Calculated properties

We ran DFT (LDA) on Se10Sn3Ti2 in P-1 and found that its DOS within ~0.4 eV of EF is 0.419 states/eV per atom.
When chlorine substituting for sulfur (site 3 of 4) in HfS2Se2Zr in P3m1 (on 1 of 12 sublattice sites) is calculated with mBEEF (remark: doubtful: the moment doesn't fit the electron count, so bands are partly filled on this k-mesh), the calculated maximum gap around the Fermi energy is 0.741 eV and the calculated ε(lowest unoccupied) − ε(highest occupied) is 0.000 eV.
When Au3Pt2(10-11) surface in R-3m (4.9 Å thick layer) is calculated with PET-OMAD-S (machine-learned potential), the γ_surf is 1.37 J/m².
We ran HSE03 on O6PtRa2Sr(110) surface in Fm-3m (12.1 Å thick layer) and found that its WF is 4.72 eV.
We ran r2SCAN+SOC on a neutral scandium vacancy in CaCu2Ge2Sc in P-3m1 (24-atom supercell, referenced to the pure elements) (remark: doubtful: it includes the strain energy of another functional's geometry) and found that its E_f is 3.03 eV.
When a film with its surfaces parallel to the (10-10) planes of Au3Rh2Y3 (thickness: approx. 12 Å, indexing: ordered cell, substitution: Pd for outermost Rh) is calculated with DFT-r2SCAN (remark: doubtful), the DOS within ~0.2 eV of EF is 0.574 states/eV per atom.
We ran DFT-PBEsol on FeNbRh6 in P4/mmm and found that its DOS within ~0.4 eV of EF is 0.854 states/eV per atom, its spin polarization near EF is 10.12 % and its highest spin moment of any atom is 3.041 Bohr magnetons.
We ran MS0 on lithium substituting for nickel in CuAl2-type NiTa2 in I4/mcm (on 1 of 8 sublattice sites) and found that its DOS within ~0.4 eV of EF is 0.931 states/eV per atom.
We ran DFT-r2SCAN on a neutral gallium interstitial in Ga3Sb3Y10 in P-62m (supercell of 32 atoms) and found that its DOS within ~0.4 eV of EF is 0.695 states/eV per atom.
We ran DFT-r2SCAN on the (11-20) surface of PdAuNiSn2 in P3m1 (6.6 Å film) and found that its WF is 4.51 eV.
We ran DFT-PBEsol on B3N6NaPbSr3 in R-3m and found that its hole eff. mass (directional harmonic avg.) is 0.741 m_e, its VRH shear modulus G is 42.15 GPa, its Hill-averaged Young's modulus is 107.5 GPa, its maximum phonon frequency at Γ (simulation cell) is 1672 cm-1, its Poisson's ratio (Voigt–Reuss–Hill average) is 0.275 and its polycrystalline longitudinal sound velocity is 5.317 km s⁻¹.
We ran MACE-MPA-0 (machine-learned potential) on Al2CoGa2RuSc3 in Pm and found that its polycrystalline transverse sound velocity is 3.230 km s⁻¹ and its elastic-constant Debye temperature TD is 419.8 K.
When MoNbSe6W in Cm is calculated with r2SCAN+D3(BJ), the formation energy per atom is -0.78 eV atom⁻¹.
When CoHfNiSi3 in R3m is calculated with DFT-HSE06, the DOS within ~0.4 eV of EF is 0.274 states/eV per atom.
When cubic boron monophosphide(110) surface (19.2 Å thick layer) is calculated with r2SCAN+rVV10 (remark: doubtful: it includes the strain energy of another functional's geometry), the γ_surf is 2.32 J/m².
When PtSnTa4Te12 in P-1 is calculated with r2SCAN+D3(BJ), the DOS within ~0.4 eV of EF is 0.510 states/eV per atom and the ΔE_mix vs. C2/m PtTa2Te6 and C2/m SnTa2Te6 is 8.287 meV atom⁻¹.
When PtZn3(100) surface in Pmmn (4.4 Å thick layer) is calculated with OFR2, the WF is 4.40 eV.
When CoAg2Al2 in I4mm is calculated with DFT-HSE06, the DOS within ~0.4 eV of EF is 0.227 states/eV per atom, the spin polarization near EF is -21.41 % and the highest spin moment of any atom is 1.690 Bohr magnetons.
When neutral scandium on the strontium site (site 2 of 2) in In12ScSr3 in P4/mmm (supercell of 32 atoms) is calculated with DFT (LDA), the DOS within ~0.4 eV of EF is 0.540 states/eV per atom.
When arsenic substituting for sulfur (site 1 of 3) in GaLa3MnS7 in P6_3 (on 1 of 14 sublattice sites) is calculated with BEEF-vdW (remark: not the ground state; doubtful: it includes the strain energy of another functional's geometry), the substitution energy E_sub is 2.81 eV.
When the (010) surface of Rb2Li2PbO4 in C2/m (3.4 Å film) is calculated with DFT-PBEsol, the electron affinity is 2.15 eV.
When C substituting for P (site 1 of 2) in In2NP in P3m1 (1 in 8) is calculated with DFT-HSE06, the calculated ε(lowest unoccupied) − ε(highest occupied) is 0.000 eV.
We ran DFT-HSE06 on the (010) surface of CrZrTaC3 in Imm2 (8.9 Å film) and found that its magnetization M is 0.44 μ_B/atom.
We ran r2SCAN+D3(BJ)-ATM on a neutral Cd vacancy (site 1 of 3) in Cd3ZnS2Te2 in Pm (32-atom cell, from the pure elements) and found that its E_f is 3.46 eV.
When GdGe2Pt2(100) surface in P4/nmm (6.4 Å thick layer) is calculated with DFT-PBEsol, the γ_surf is 1.28 J/m².
We ran DFT-HSE06 on MgPt2SrTi(100) surface in I-4m2 (8.5 Å thick layer) and found that its calculated band gap Eg is 0.00 eV.
When the (010) surface of TlMnCl3 in Pnma (7.5 Å film) is calculated with DFT-PBEsol, the ionization potential is 5.58 eV.
We ran DFT-HSE06 on the (11-20) surface of RbLiPbCl6 in P312 (6.6 Å film) and found that its calculated band gap Eg is 3.12 eV.
When Br6HfV in P-31m is calculated with r2SCAN+D3(BJ), the highest spin moment of any atom is 2.553 Bohr magnetons.
We ran DFT-r2SCAN on lithium substituting for nickel (6-fold site) in Mo3Ni2O8 in P6_3mc (on 1 of 4 sublattice sites) and found that its net spin magnetisation per cell is 7 Bohr magnetons.
When Ta7V6(10-11) surface in R-3m (12.9 Å thick layer) is calculated with PET-MAD-S 1.6 (machine-learned potential), the γ_surf is 2.84 J/m².
When the (110) surface of NbPt2 in I4/mmm (4.8 Å film) is calculated with DFT-r2SCAN, the mean nearest-neighbour (NN) spacing is 2.615 angstrom, the separation of the film's two opposite outermost atomic planes is 2.265 angstrom and the min. internuclear distance is 2.615 angstrom.